Simulation summary

Calculations on C16H10CdN6S2 (P-1, No. 2) with r2SCAN+rVV10 yield a formation energy of 0.09 eV/atom.

With r2SCAN shifted to the HSE06 gap, we obtain for Na2CeS3 (C2/m) a refractive index at long wavelengths of 2.33, an electronic permittivity of 5.45, a refractive index at 589 nm of 2.62, a birefringence at long wavelengths of 0.172, a birefringence at 589 nm of 0.292 and an onset of direct absorption at 1 per μm of 2.57 eV.

Calculations on α-NaCuPO4 with DFT (r2SCAN) yield a hole mass (along a) of 6.1 m_e, a hole mass (along b) of 9.7 m_e and a hole mass (along c) of 9.8 m_e.

Calculations on TaVPt2 (P4/mmm) with DFT (r2SCAN) yield a formation energy of -0.67 eV/atom.

With r2SCAN+U, we obtain for FeAs2O4 (P42/mbc, No. 135) a largest spin moment within a sphere of 3.44 μB and a best other order less best altermagnet of -27 meV per magnetic atom.

With DFT (r2SCAN), we obtain for Rb2HfSi2O7 (P21/m, No. 11) an electron effective mass of 0.54 m_e.

With r2SCAN + SOC, we obtain for RbICl4 (I4/mcm, No. 140) a valence spin splitting of 0.00 meV, a valence spin splitting coefficient α of 0.00 eV Å, a conduction spin splitting of 0.00 meV and a conduction spin splitting coefficient α of 0.00 eV Å.

With DFT (r2SCAN), we obtain for Sr2Zn6Ge3 (P-62m, No. 189) an absorption of a small sphere in water (400 to 700 nm) of 8.6 μm²/μm³ and an absorption of a small sphere in water (700 to 1350 nm) of 4.0 μm²/μm³.